Compound; Theory; Remark; Result
anti-CdI2-type Ta2C; r2SCAN+rVV10; -; net magnetic moment 0.00 μB/atom
In0.0625Ga0.9375As/In0.0625Al0.375Ga0.5625As on GaAs(001); HSE06+SOC; -; "electron barrier from the first layer into the second 0.346 eV; hole barrier from the first layer into the second 0.201 eV; calculated first layer's gap 1.19 eV; calculated second layer's gap 1.74 eV"
Ag2F (10-10)/ZnSe (100) stack, coincidence cell 2; r2SCAN+rVV10 with HSE06 band edges; this method failed a lab check: a barrier's change between two metals on one substrate; "electron barrier 1.12 eV; hole barrier 1.22 eV"
V3B2 (100)/AlGa3N4 (010) [wurtzite (11-20)] stack; r2SCAN+rVV10 with HSE06 band edges; this method failed a lab check: a barrier's change between two metals on one substrate; "electron barrier 1.01 eV; hole barrier 2.72 eV"